Ca2La2N3 (C2/m) by DFT-r2SCAN -> magnitude of e²qQ/h at the La site 82.9 MHz, highest NQR transition frequency for La 17.7 MHz
B2Ir2Mg (Fddd) by DFT-r2SCAN -> magnitude of e²qQ/h at the Ir site 817 MHz, highest NQR transition frequency for Ir 415 MHz